{"compound": "Ca2ZnCu11Ge4", "space_group": "I4/mmm", "method": "DFT-PBEsol", "remark": "doubtful", "energy of mixing from CaCu6Ge2 and CaZn6Ge2 in the P4/mmm structure [meV/atom]": -27.34}